First-principles data

crystal, space group, case, theory, RMS displacement of Sn along one axis at 298 K (r2SCAN) [Å]
ScCuSn, P6₃mc, element: Sn, "r2SCAN, harmonic", 0.074